r²SCAN run on Ti2Ir (space group #63) finished: minimum Ti–Ir interatomic distance = 2.68 Å
r²SCAN run on LaSc6Zr2 (space group P-6m2) finished: magnetic moment = 0.37 μ_B/atom
r²SCAN run on Zr4NiAg (space group #124) (remark: elastically unstable) finished: stiffness matrix element C11 = 144 GPa, stiffness matrix element C12 = 116 GPa, stiffness matrix element C13 = 89.1 GPa, stiffness matrix element C33 = 151 GPa, stiffness matrix element C44 = 21.0 GPa, stiffness matrix element C66 = -4.3 GPa
r²SCAN run on AuSb2O6 (space group #136) finished: average Bader charge of Au = 1.07 e, average Bader charge of Sb = 3.05 e, average Bader charge of O = -1.20 e
r²SCAN run on V2Cr3Ge (space group #194) finished: magnetic moment = 0.00 μ_B/atom
r²SCAN run on BaRhAuP (space group #129) finished: electric field gradient (EFG) Vzz at phosphorus nuclei = -2.71 ×10²¹ V/m², phosphorus electric field gradient (EFG) asymmetry parameter = 0.00
r²SCAN run on CeSmN2 (space group #166) finished: average Bader charge of Ce = 1.82 e, average Bader charge of Sm = 1.78 e, average Bader charge of N = -1.80 e
r²SCAN run on La2YRhPd2Sn3 (space group #38) (remark: metallic, and in good metals electrons carry most of the heat) finished: Pugh's ductility index (B/G) = 2.29, longitudinal elastic wave velocity (vl) = 4.27 km s⁻¹, S-wave velocity VS = 2.24 km s⁻¹, average speed of sound = 2.51 km s⁻¹, ΘD = 263 K, minimum lattice thermal conductivity κ_min = 0.60 W/mK
r²SCAN run on W2Cu3Ga8 (space group I-43d) (remark: metallic, and in good metals electrons carry most of the heat) finished: Pugh's ductility index (B/G) = 1.95, longitudinal elastic wave velocity (vl) = 4.88 km s⁻¹, S-wave velocity VS = 2.69 km s⁻¹, average speed of sound = 3.00 km s⁻¹, ΘD = 352 K, minimum lattice thermal conductivity κ_min = 0.89 W/mK
r2SCAN+rVV10 run on Fr3RhCl6 (space group #12) finished: minimum Rh–Cl interatomic distance = 2.35 Å, minimum Fr–Cl interatomic distance = 3.28 Å
r²SCAN run on Zr4AgAu3 (space group #99) finished: stiffness matrix element C11 = 220 GPa, stiffness matrix element C12 = 67.9 GPa, stiffness matrix element C13 = 106 GPa, stiffness matrix element C33 = 193 GPa, stiffness matrix element C44 = 75.4 GPa, stiffness matrix element C66 = 37.4 GPa
GW (G₀W₀@r2SCAN) run on Pd(SO4)2 (space group #12) finished: calculated Eg (direct) = 3.60 eV, Z_VBM = 0.71, Z_CBM = 0.73, calculated band gap in the presence of spin-orbit coupling = 3.38 eV, calculated min. direct gap (incl. SOC) = 3.61 eV
r²SCAN run on LaAu7Ga5 (space group #44) finished: minimum Au–Ga interatomic distance = 2.64 Å, minimum La–Au interatomic distance = 2.99 Å
r²SCAN run on CuAu2Zn (space group #139) finished: electric field gradient (EFG) Vzz at copper nuclei = 0.08 ×10²¹ V/m², copper electric field gradient (EFG) asymmetry parameter = 0.00, Cu quadrupolar coupling magnitude = 0.430 MHz, max. NQR freq. (Cu) = 0.215 MHz, electric field gradient (EFG) Vzz at zinc nuclei = -0.02 ×10²¹ V/m²
r²SCAN run on Sr3MgRu2O9 (space group #14) finished: me* = 3.40 m₀
r²SCAN run on Zr2ZnSi2 (space group C2/m) finished: stiffness matrix element C46 = -14.0 GPa